Simulation summary

amorphous gallium zinc oxide with an atomic Ga:Zn ratio of 1:1, Ga atom (bonded to 5 O; 3.37 Å from the defect) at interstitial H (charge +1; as a hydroxyl; nearest metals Zn at 2.5 Å, Ga at 2.5 Å, Zn at 2.5 Å, Zn at 2.6 Å and Ga at 2.8 Å)
functional: DFT (r2SCAN)
remark: not checked against measurements; a learned potential made the glass; includes a lasting rearrangement of the glass; without the cell's charged background, about 0.2 eV higher per unit of positive charge; with the core hole its sign may differ
ΔE_B(Ga 1s, initial state) with respect to the pristine-film Ga average: 0.05 eV
initial-state ΔBE(Ga 1s) vs. the same atom without the defect: 0.03 eV

amorphous indium gallium oxide with an atomic In:Ga ratio of 1:5, Ga atom (neighbours O at 1.81, 1.83, 1.86 and 1.87 Å; nearest metal Ga at 3.02 Å; 2.45 Å from the defect) at interstitial H (charge +1; as a hydroxyl; nearest metals Ga at 2.4 Å, Ga at 2.5 Å, Ga at 2.6 Å, Ga at 3.0 Å and Ga at 3.4 Å)
functional: DFT (r2SCAN)
remark: not checked against measurements; a learned potential made the glass; without the cell's charged background, about 0.2 eV higher per unit of positive charge; with the core hole its sign may differ
ΔE_B(Ga 1s, initial state) with respect to the pristine-film Ga average: 0.09 eV
initial-state ΔBE(Ga 1s) vs. the same atom without the defect: 0.32 eV

amorphous In-Ga oxide (In:Ga = 1:2), Ga atom (bonded to 5 O; 2.81 Å from the defect) at an O vacancy holding two H (charge 0; as two H on metals; the missing O was bonded to 1 In and 2 Ga; nearest metals Ga at 2.0 Å, Ga at 2.2 Å, In at 2.3 Å, Ga at 2.8 Å and Ga at 3.5 Å)
functional: DFT (r2SCAN)
remark: not checked against measurements; a learned potential made the glass; with the core hole its sign may differ
ΔE_B(Ga 1s, initial state) with respect to the pristine-film Ga average: -0.22 eV
initial-state ΔBE(Ga 1s) vs. the same atom without the defect: 0.09 eV

a-InGaZnO (In:Ga:Zn = 1:4:1), Ga atom (with a share of the trapped electrons; neighbours O at 1.83, 1.90 and 1.91 Å; nearest metal In at 2.64 Å; 1.48 Å from the defect) at an O vacancy (charge 0; the missing O was bonded to 1 In, 1 Ga and 1 Zn; nearest metals Ga at 1.5 Å, In at 1.8 Å, Zn at 2.5 Å, Ga at 3.3 Å and Ga at 3.5 Å)
functional: DFT (r2SCAN)
remark: not checked against measurements; a learned potential made the glass; with the core hole its sign may differ
ΔE_B(Ga 1s, initial state) with respect to the pristine-film Ga average: -0.25 eV
initial-state ΔBE(Ga 1s) vs. the same atom without the defect: 0.26 eV

Ga₂O₃ in the amorphous phase, Ga atom (bonded to 4 O; 3.86 Å from the defect) at interstitial H (charge -1; as H on metal; nearest metals Ga at 1.5 Å, Ga at 2.6 Å, Ga at 3.4 Å, Ga at 3.4 Å and Ga at 3.5 Å)
functional: DFT (r2SCAN)
remark: not checked against measurements; a learned potential made the glass; usually not the lowest form at this charge; without the cell's charged background, about 0.2 eV higher per unit of positive charge; with the core hole its sign may differ
ΔE_B(Ga 1s, initial state) with respect to the pristine-film Ga average: -0.26 eV
initial-state ΔBE(Ga 1s) vs. the same atom without the defect: -0.03 eV

amorphous gallium zinc oxide with an atomic Ga:Zn ratio of 5:1, Ga atom (bonded to 5 O; 2.75 Å from the defect) at interstitial H (charge +1; as a hydroxyl; nearest metals Ga at 2.4 Å, Zn at 2.5 Å, Zn at 2.5 Å, Ga at 2.6 Å and Ga at 2.8 Å)
functional: DFT (r2SCAN)
remark: not checked against measurements; a learned potential made the glass; without the cell's charged background, about 0.2 eV higher per unit of positive charge; with the core hole its sign may differ
ΔE_B(Ga 1s, initial state) with respect to the pristine-film Ga average: 0.22 eV
initial-state ΔBE(Ga 1s) vs. the same atom without the defect: 0.24 eV

a-InGaZnO (In:Ga:Zn = 1:3:2), Ga atom (bonded to 4 O; to 5 O without the defect; 3.44 Å from the defect) at an O vacancy holding one H (charge -1; as H on metal; the missing O was bonded to 2 Ga and 1 Zn; nearest metals Ga at 1.5 Å, Ga at 1.6 Å, Zn at 2.0 Å, Ga at 3.5 Å and Zn at 3.5 Å)
functional: DFT (r2SCAN)
remark: not checked against measurements; a learned potential made the glass; metals trap two of the electrons, and in HSE06 such forms are almost never as stable as charge +1; without the cell's charged background, about 0.2 eV higher per unit of positive charge; with the core hole its sign may differ
ΔE_B(Ga 1s, initial state) with respect to the pristine-film Ga average: -0.31 eV
initial-state ΔBE(Ga 1s) vs. the same atom without the defect: -0.02 eV

amorphous indium gallium oxide with an atomic In:Ga ratio of 2:1, Ga atom (bonded to 5 O; 3.89 Å from the defect) at an O vacancy with one H 2.8 Å away (charge -1; as H on metal; the missing O was bonded to 2 In and 2 Ga; the metals nearest to the vacant site are In at 1.8 Å, Ga at 1.9 Å, In at 2.2 Å, Ga at 2.5 Å and Ga at 3.6 Å)
functional: DFT (r2SCAN)
remark: not checked against measurements; a learned potential made the glass; metals trap two of the electrons, and in HSE06 such forms are almost never as stable as charge +1; includes a lasting rearrangement of the glass; without the cell's charged background, about 0.2 eV higher per unit of positive charge; with the core hole its sign may differ
ΔE_B(Ga 1s, initial state) with respect to the pristine-film Ga average: -0.17 eV
initial-state ΔBE(Ga 1s) vs. the same atom without the defect: -0.05 eV

a-InGaZnO (In:Ga:Zn = 3:1:1), Ga atom (bonded to 4 O; 3.63 Å from the defect) at interstitial H (charge -1; as a hydroxyl; nearest metals Ga at 2.4 Å, Zn at 2.5 Å, In at 2.6 Å, In at 2.8 Å and In at 2.9 Å)
functional: DFT (r2SCAN)
remark: not checked against measurements; a learned potential made the glass; it may ionize in a larger cell; metals trap two of the electrons, and in HSE06 such forms are almost never as stable as charge +1; includes a lasting rearrangement of the glass; without the cell's charged background, about 0.2 eV higher per unit of positive charge; with the core hole its sign may differ
ΔE_B(Ga 1s, initial state) with respect to the pristine-film Ga average: 0.13 eV
initial-state ΔBE(Ga 1s) vs. the same atom without the defect: 0.11 eV

a-InGaZnO (In:Ga:Zn = 1:3:6), Ga atom (bonded to 4 O; 3.51 Å from the defect) at an O vacancy (charge +2; the missing O was bonded to 1 Ga and 3 Zn; nearest metals Zn at 2.0 Å, Zn at 2.5 Å, Zn at 2.8 Å, Zn at 2.8 Å and Ga at 3.0 Å)
functional: DFT (r2SCAN)
remark: not checked against measurements; a learned potential made the glass; includes a lasting rearrangement of the glass; without the cell's charged background, about 0.2 eV higher per unit of positive charge; with the core hole its sign may differ
ΔE_B(Ga 1s, initial state) with respect to the pristine-film Ga average: 0.23 eV
initial-state ΔBE(Ga 1s) vs. the same atom without the defect: 0.04 eV

a-InGaZnO (In:Ga:Zn = 1:1:4), Ga atom (bonded to 4 O; 3.15 Å from the defect) at interstitial H (charge -1; as H on metal; nearest metals Zn at 1.6 Å, Zn at 1.8 Å, Zn at 2.7 Å, Zn at 3.0 Å and Ga at 3.1 Å)
functional: DFT (r2SCAN)
remark: not checked against measurements; a learned potential made the glass; usually not the lowest form at this charge; without the cell's charged background, about 0.2 eV higher per unit of positive charge; with the core hole its sign may differ
ΔE_B(Ga 1s, initial state) with respect to the pristine-film Ga average: -0.21 eV
initial-state ΔBE(Ga 1s) vs. the same atom without the defect: 0.06 eV

amorphous gallium zinc oxide with an atomic Ga:Zn ratio of 2:1, Ga atom (bonded to 4 O; 3.92 Å from the defect) at an O vacancy with one H 2.0 Å away (charge -1; as H on metal; the missing O was bonded to 2 Ga and 2 Zn; the metals nearest to the vacant site are Ga at 1.5 Å, Zn at 1.6 Å, Ga at 2.0 Å, Zn at 2.7 Å and Zn at 2.8 Å)
functional: DFT (r2SCAN)
remark: not checked against measurements; a learned potential made the glass; metals trap two of the electrons; without the cell's charged background, about 0.2 eV higher per unit of positive charge; with the core hole its sign may differ
ΔE_B(Ga 1s, initial state) with respect to the pristine-film Ga average: 0.25 eV
initial-state ΔBE(Ga 1s) vs. the same atom without the defect: -0.06 eV

amorphous In-Ga-Zn oxide (In:Ga:Zn = 2:1:3), Ga atom (bonded to 5 O; 3.86 Å from the defect) at an O vacancy holding one H (charge -1; as H on metal; the missing O was bonded to 1 In and 3 Zn; nearest metals Zn at 2.0 Å, Zn at 2.2 Å, In at 2.2 Å, Zn at 2.4 Å and Zn at 3.2 Å)
functional: DFT (r2SCAN)
remark: not checked against measurements; a learned potential made the glass; it may ionize in a larger cell; metals trap two of the electrons, and in HSE06 such forms are almost never as stable as charge +1; without the cell's charged background, about 0.2 eV higher per unit of positive charge; with the core hole its sign may differ
ΔE_B(Ga 1s, initial state) with respect to the pristine-film Ga average: -0.09 eV
initial-state ΔBE(Ga 1s) vs. the same atom without the defect: 0.11 eV

amorphous gallium zinc oxide with an atomic Ga:Zn ratio of 1:2, Ga atom (neighbours O at 1.80, 1.86 and 1.89 Å; H at 1.61 Å; nearest metal Zn at 2.52 Å; 1.61 Å from the defect) at an O vacancy holding one H (charge +1; as H on metal; the missing O was bonded to 2 Ga and 1 Zn; nearest metals Ga at 2.1 Å, Zn at 2.3 Å, Ga at 2.4 Å, Ga at 3.0 Å and Zn at 3.2 Å)
functional: DFT (r2SCAN)
remark: not checked against measurements; a learned potential made the glass; includes a lasting rearrangement of the glass; without the cell's charged background, about 0.2 eV higher per unit of positive charge; with the core hole its sign may differ
ΔE_B(Ga 1s, initial state) with respect to the pristine-film Ga average: 0.29 eV
initial-state ΔBE(Ga 1s) vs. the same atom without the defect: 0.39 eV

a-InGaZnO (In:Ga:Zn = 1:2:1), Ga atom (bonded to 4 O; to 5 O without the defect; 3.20 Å from the defect) at interstitial H (charge -1; as a hydroxyl; nearest metals In at 2.6 Å, In at 2.6 Å, Ga at 2.7 Å, Ga at 2.8 Å and Ga at 3.0 Å)
functional: DFT (r2SCAN)
remark: not checked against measurements; a learned potential made the glass; metals trap two of the electrons, and in HSE06 such forms are almost never as stable as charge +1; includes a lasting rearrangement of the glass; without the cell's charged background, about 0.2 eV higher per unit of positive charge; with the core hole its sign may differ
ΔE_B(Ga 1s, initial state) with respect to the pristine-film Ga average: 0.17 eV
initial-state ΔBE(Ga 1s) vs. the same atom without the defect: 0.51 eV

amorphous gallium zinc oxide with an atomic Ga:Zn ratio of 1:5, Ga atom (bonded to 4 O; 3.85 Å from the defect) at interstitial H (charge -1; as H on metal; nearest metals Zn at 1.6 Å, Ga at 1.7 Å, Ga at 3.1 Å, Zn at 3.2 Å and Zn at 3.4 Å)
functional: DFT (r2SCAN)
remark: not checked against measurements; a learned potential made the glass; usually not the lowest form at this charge; without the cell's charged background, about 0.2 eV higher per unit of positive charge; with the core hole its sign may differ
ΔE_B(Ga 1s, initial state) with respect to the pristine-film Ga average: -0.06 eV
initial-state ΔBE(Ga 1s) vs. the same atom without the defect: -0.06 eV

low-density amorphous InGaZnO₄ (5.53 g/cm³), Ga atom (bonded to 4 O; 3.04 Å from the defect) at an O vacancy with one H 3.2 Å away (charge -1; as H on metal; the missing O was bonded to 3 In and 1 Ga; the metals nearest to the vacant site are Zn at 1.4 Å, In at 1.8 Å, In at 2.3 Å, Ga at 3.0 Å and Ga at 3.5 Å)
functional: DFT (r2SCAN)
remark: not checked against measurements; a learned potential made the glass; metals trap two of the electrons, and in HSE06 such forms are almost never as stable as charge +1; includes a lasting rearrangement of the glass; without the cell's charged background, about 0.2 eV higher per unit of positive charge; with the core hole its sign may differ
ΔE_B(Ga 1s, initial state) with respect to the pristine-film Ga average: 0.60 eV
initial-state ΔBE(Ga 1s) vs. the same atom without the defect: 0.06 eV

amorphous indium gallium oxide with an atomic In:Ga ratio of 3:1, Ga atom (bonded to 5 O; to 6 O without the defect; 2.13 Å from the defect) at an O vacancy (charge 0; the missing O was bonded to 2 In and 1 Ga; nearest metals In at 1.9 Å, In at 2.1 Å, Ga at 2.1 Å, In at 3.4 Å and In at 3.5 Å)
functional: DFT (r2SCAN)
remark: not checked against measurements; a learned potential made the glass; it may ionize in a larger cell; with the core hole its sign may differ
ΔE_B(Ga 1s, initial state) with respect to the pristine-film Ga average: 0.22 eV
initial-state ΔBE(Ga 1s) vs. the same atom without the defect: 0.49 eV

a-InGaZnO (In:Ga:Zn = 5:1:6), Ga atom (bonded to 5 O; to 4 O without the defect; 3.44 Å from the defect) at an O vacancy holding one H (charge +1; as H on metal; the missing O was bonded to 4 Zn; nearest metals Zn at 1.9 Å, Zn at 1.9 Å, Zn at 1.9 Å, Zn at 2.2 Å and Ga at 3.4 Å)
functional: DFT (r2SCAN)
remark: not checked against measurements; a learned potential made the glass; without the cell's charged background, about 0.2 eV higher per unit of positive charge; with the core hole its sign may differ
ΔE_B(Ga 1s, initial state) with respect to the pristine-film Ga average: -0.32 eV
initial-state ΔBE(Ga 1s) vs. the same atom without the defect: -0.14 eV

amorphous indium gallium oxide with an atomic In:Ga ratio of 1:1, Ga atom (bonded to 4 O; 3.03 Å from the defect) at an O vacancy with one H 2.6 Å away (charge -1; as H on metal; the missing O was bonded to 2 In and 1 Ga; the metals nearest to the vacant site are Ga at 1.6 Å, In at 1.9 Å, In at 2.0 Å, Ga at 3.6 Å and In at 3.7 Å)
functional: DFT (r2SCAN)
remark: not checked against measurements; a learned potential made the glass; metals trap two of the electrons, and in HSE06 such forms are almost never as stable as charge +1; without the cell's charged background, about 0.2 eV higher per unit of positive charge; with the core hole its sign may differ
ΔE_B(Ga 1s, initial state) with respect to the pristine-film Ga average: -0.30 eV
initial-state ΔBE(Ga 1s) vs. the same atom without the defect: -0.06 eV

a-InGaZnO (In:Ga:Zn = 2:3:1), Ga atom (bonded to 4 O; to 5 O without the defect; 2.50 Å from the defect) at an O vacancy (charge +2; the missing O was bonded to 1 In and 2 Ga; nearest metals In at 1.9 Å, Ga at 2.5 Å, Ga at 2.6 Å, Ga at 3.0 Å and Ga at 3.3 Å)
functional: DFT (r2SCAN)
remark: not checked against measurements; a learned potential made the glass; without the cell's charged background, about 0.2 eV higher per unit of positive charge; with the core hole its sign may differ
ΔE_B(Ga 1s, initial state) with respect to the pristine-film Ga average: 0.18 eV
initial-state ΔBE(Ga 1s) vs. the same atom without the defect: 0.07 eV

a-InGaZnO (In:Ga:Zn = 3:2:1), Ga atom (bonded to 4 O; 2.65 Å from the defect) at an O vacancy holding one H (charge -1; as H on metal; the missing O was bonded to 1 In, 2 Ga and 1 Zn; nearest metals Ga at 1.8 Å, Ga at 2.2 Å, In at 2.5 Å, Ga at 3.0 Å and Zn at 3.2 Å)
functional: DFT (r2SCAN)
remark: not checked against measurements; a learned potential made the glass; it may ionize in a larger cell; metals trap two of the electrons, and in HSE06 such forms are almost never as stable as charge +1; includes a lasting rearrangement of the glass; without the cell's charged background, about 0.2 eV higher per unit of positive charge; with the core hole its sign may differ
ΔE_B(Ga 1s, initial state) with respect to the pristine-film Ga average: -0.11 eV
initial-state ΔBE(Ga 1s) vs. the same atom without the defect: 0.09 eV

a-InGaZnO (In:Ga:Zn = 1:1:2), Ga atom (neighbours O at 1.86, 1.86, 1.86 and 1.97 Å; nearest metal Ga at 2.83 Å; 3.33 Å from the defect) at an O vacancy (charge +2; the missing O was bonded to 1 Ga and 3 Zn; nearest metals Zn at 1.7 Å, Zn at 2.4 Å, Ga at 2.4 Å, Zn at 3.0 Å and Ga at 3.3 Å)
functional: DFT (r2SCAN)
remark: not checked against measurements; a learned potential made the glass; includes a lasting rearrangement of the glass; without the cell's charged background, about 0.2 eV higher per unit of positive charge; with the core hole its sign may differ
ΔE_B(Ga 1s, initial state) with respect to the pristine-film Ga average: 0.54 eV
initial-state ΔBE(Ga 1s) vs. the same atom without the defect: 0.59 eV

amorphous In-Ga-Zn oxide (In:Ga:Zn = 2:1:1), Ga atom (neighbours O at 1.95, 1.96, 1.97, 2.11 and 2.13 Å; H at 1.61 Å; nearest metal Zn at 2.77 Å; 1.61 Å from the defect) at interstitial H (charge -1; as H on metal; nearest metals Ga at 1.6 Å, In at 2.6 Å, Ga at 2.7 Å, Zn at 2.7 Å and Ga at 2.8 Å)
functional: DFT (r2SCAN)
remark: not checked against measurements; a learned potential made the glass; usually not the lowest form at this charge; without the cell's charged background, about 0.2 eV higher per unit of positive charge; with the core hole its sign may differ
ΔE_B(Ga 1s, initial state) with respect to the pristine-film Ga average: -0.60 eV
initial-state ΔBE(Ga 1s) vs. the same atom without the defect: -0.31 eV